Q: What does PET-OMat-S (machine-learned potential) give for Pt8Te (I4/mmm)?
A: The elastic constant C44 is 44.94 GPa, the Voigt-Reuss-Hill Poisson ratio ν_VRH is 0.440, the aggregate compressional wave velocity VP is 3.545 km s⁻¹, the polycrystalline transverse sound velocity is 1.164 km s⁻¹ and the Debye temperature from elastic constants is 155.4 K.

Task: estimate the EV93 result for the (101) surface of Y2Ti2O5S2 (I4/mmm) (3.7 Å film).
Answer: calculated lowest direct band-gap energy E_dir 2.016 eV
Experiment gives bulk Y2Ti2O5S2 (I4/mmm) a band gap of 1.9 eV.